According to WC, cubic HfPdSi in F-43m has a theoretical energy gap of 0.71 eV. According to PBEsol, LaLuO3 in P-6m2 has a lattice parameter a of 6.062 Å, a c-axis length of 3.085 Å, a volumetric mass density of 6.119 g cm⁻³ and a nearest-neighbor distance averaged over all atoms of 2.289 Å. At the PBEsol level, orthorhombic TaW2Nb in Pmmm shows a volumetric mass density of 16.18 g cm⁻³, a nearest-neighbor distance averaged over all atoms of 2.773 Å, a lattice parameter a of 3.199 Å, a lattice parameter b of 4.530 Å, a c-axis length of 4.545 Å and a mean distance between the niobium site and the 8 closest atoms of 2.776 Å. At the PBE level, tetragonal Al2Ge in I4/mcm (remark: doubtful: it includes the strain energy of another functional's geometry) shows a ΔEf of 0.11 eV atom⁻¹.